{"formula": "one cadmium atom on an unsupported 1H-phase MoSe2 monolayer with one selenium vacancy on the upper side", "case": "adatom binding site reached from the lower side", "xc": "r2SCAN+rVV10", "remark": "this method missed its lab check", "z (mid-plane of the sheet = 0) [angstrom]": -4.53}
{"formula": "one Sr atom on a free-standing octahedral (1T) HfS2 monolayer missing one S atom from its upper face", "case": "at the first-order saddle point of the penetration path", "xc": "r2SCAN+rVV10", "remark": "the path didn't fully converge", "z (mid-plane of the sheet = 0) [angstrom]": 1.77, "Bader charge of Sr [e]": 1.56, "Hirshfeld moment on Sr [μB]": 0.01, "total magnetisation [μB]": 0.0, "distance of closest approach between Sr and S atoms [angstrom]": 2.85, "distance of closest approach between Sr and Hf atoms [angstrom]": 3.35}
{"formula": "isolated He atom on unsupported monolayer WSe2 (1H phase) with one upper-surface Se vacancy", "case": "at the top-side physisorption well", "xc": "r2SCAN+rVV10", "perpendicular height above the median plane of the sheet [angstrom]": 4.10, "lateral separation from the defect centre [angstrom]": 0.11, "Bader charge on He [e]": -0.01, "minimum guest-to-sheet helium–selenium distance r_min [angstrom]": 3.86, "minimum guest-to-sheet helium–tungsten distance r_min [angstrom]": 4.39, "maximum atomic displacement in the sheet [angstrom]": 0.00}
{"formula": "one Y atom on free-standing monolayer InSe with one Se vacancy in the upper face", "case": "at the transition state for passing through", "xc": "r2SCAN+rVV10", "z (mid-plane of the sheet = 0) [angstrom]": 1.27, "Bader charge of Y [e]": 1.70, "Hirshfeld moment on Y [μB]": 0.24, "total magnetisation [μB]": 1, "distance of closest approach between Y and Se atoms [angstrom]": 2.88, "distance of closest approach between Y and In atoms [angstrom]": 3.09}
{"formula": "one Cd atom on a free-standing octahedral (1T) TiS2 monolayer missing one S atom from its upper face", "case": "adsorbed from above", "xc": "r2SCAN+rVV10", "remark": "this method missed its lab check", "z (mid-plane of the sheet = 0) [angstrom]": 1.91}
{"formula": "individual Zn atom on a free-standing 1H-MoTe2 monolayer in which O occupies one Te site of the upper Te plane", "case": "adsorbed from above", "xc": "r2SCAN+rVV10", "remark": "this method missed its lab check", "z (mid-plane of the sheet = 0) [angstrom]": 3.32}